{"compound": "tetragonal Pd5Ag2Se", "space_group": "I4mm, No. 107", "method": "HSE", "average DOS within approximately ±0.2 eV of the Fermi level [states/eV per atom]": 0.273, "Voigt–Reuss–Hill shear modulus [GPa]": 25.11, "modulus of elasticity (Hill average) [GPa]": 70.05, "C11 [GPa]": 117.0, "C12 [GPa]": 106.7, "C13 [GPa]": 92.61}
{"compound": "CuGe", "space_group": "P213", "method": "GGA-PBEsol", "average DOS within approximately ±0.2 eV of the Fermi level [states/eV per atom]": 0.350}
{"compound": "monoclinic Ce2Ru2Al2C", "space_group": "C2/m, No. 12", "method": "GGA-PBEsol", "remark": "doubtful", "average DOS within approximately ±0.2 eV of the Fermi level [states/eV per atom]": 1.779}
{"compound": "Pd3In", "space_group": "Fm-3m", "system": "on the lattice of Pd3Al", "method": "r²SCAN", "average DOS within approximately ±0.2 eV of the Fermi level [states/eV per atom]": 0.344, "average Fermi velocity [10⁵ m/s]": 7.604}
{"compound": "hexagonal HfTaSi", "space_group": "P-62m, No. 189", "method": "optPBE-vdW", "average DOS within approximately ±0.2 eV of the Fermi level [states/eV per atom]": 0.915}
{"compound": "tetragonal CdSnTe2", "space_group": "P4/mmm, No. 123", "system": "lattice fixed to that of PbSnTe2", "method": "GGA-PBEsol", "average DOS within approximately ±0.2 eV of the Fermi level [states/eV per atom]": 0.255, "average Fermi velocity [10⁵ m/s]": 5.913}
{"compound": "cubic Mo2CoGe", "space_group": "F-43m, No. 216", "method": "TASK", "average DOS within approximately ±0.2 eV of the Fermi level [states/eV per atom]": 0.666, "average Fermi velocity [10⁵ m/s]": 3.585, "spin polarisation near the Fermi level [%]": -11.53, "highest spin moment of any atom [Bohr magnetons]": 1.634}
{"compound": "tetragonal Cd4HgSeTe4", "space_group": "I4mm, No. 107", "system": "lattice fixed to that of Pb4HgSeTe4", "method": "r²SCAN", "remark": "doubtful: a control may not isolate what it is meant to, or may not be quite as described", "average DOS within approximately ±0.2 eV of the Fermi level [states/eV per atom]": 0.542}
{"compound": "hexagonal Ru7Al", "space_group": "P-6m2, No. 187", "method": "DFT-LDA", "average DOS within approximately ±0.2 eV of the Fermi level [states/eV per atom]": 0.789}
{"compound": "orthorhombic La2LuSn2", "space_group": "Immm, No. 71", "system": "lattice fixed to that of La2ScSn2", "method": "HSE", "average DOS within approximately ±0.2 eV of the Fermi level [states/eV per atom]": 0.595, "Voigt–Reuss–Hill shear modulus [GPa]": 43.21, "modulus of elasticity (Hill average) [GPa]": 106.9, "ν_VRH": 0.236, "longitudinal sound velocity v_l (polycrystalline) [km s⁻¹]": 4.085, "speed of sound (shear waves, polycrystal) [km s⁻¹]": 2.400}
{"compound": "BaRh2Sn", "space_group": "Pmmn", "method": "r²SCAN", "average DOS within approximately ±0.2 eV of the Fermi level [states/eV per atom]": 0.660, "ΔE (vs. R-3m phase) [meV per atom]": 23.30}
{"compound": "tetragonal Ag8Ga", "space_group": "I4/mmm, No. 139", "method": "r2SCAN+rVV10", "average DOS within approximately ±0.2 eV of the Fermi level [states/eV per atom]": 0.284}
{"compound": "Zr2Si", "space_group": "I4/mcm", "method": "HISS", "average DOS within approximately ±0.2 eV of the Fermi level [states/eV per atom]": 0.363}
{"compound": "SrMg2Ag4", "space_group": "I4/mmm", "system": "+1% uniaxial strain along [110]", "method": "GGA-PBEsol", "remark": "doubtful", "average DOS within approximately ±0.2 eV of the Fermi level [states/eV per atom]": 0.337}
{"compound": "WTaMoRu5", "space_group": "Cm", "method": "HSE", "average DOS within approximately ±0.2 eV of the Fermi level [states/eV per atom]": 0.519}
{"compound": "hexagonal MgGaB4", "space_group": "P6/mmm, No. 191", "method": "GGA-PBEsol", "average DOS within approximately ±0.2 eV of the Fermi level [states/eV per atom]": 0.159}